Crystal	Space group	System	Theory	Strain along the (110) plane normal [%]
RuIn3	P42/mnm, no. 136	+1% equibiaxial strain in (110)	r²SCAN	-0.658
Ga4As2BiP	I-4	-0.8% biaxial strain in the (110) plane	r²SCAN	0.436
MgAg2Cu	I4/mmm, no. 139	+1.2% equibiaxial strain in (110)	r²SCAN	-1.094
TlSe-type In0.5Ga0.5Te	-	+1% equibiaxial strain in (110)	r²SCAN	-0.664
ScGa2AlN4	P-4m2	-1% biaxial strain in the (110) plane	r²SCAN	1.165
LaCu2Zn2	I4/mmm, no. 139	+2% equibiaxial strain in (110)	r²SCAN	-3.437
Ti3MoCuNi	I4/mmm, no. 139	+1% equibiaxial strain in (110)	r²SCAN	-1.176
RbKLi2Se2	P4mm, no. 99	+1.5% equibiaxial strain in (110)	r²SCAN	-0.601
BaScGeF	P4/nmm, no. 129	+1% equibiaxial strain in (110)	r²SCAN	-0.617
SrTiSb	I4/mmm, no. 139	-0.5% equibiaxial strain in (110)	r²SCAN	0.189
anatase-type ZrO2	I41/amd, no. 141	-1.2% equibiaxial strain in (110)	r²SCAN	1.521
MgS	P42/mnm, no. 136	-1% equibiaxial strain in (110)	r²SCAN	1.007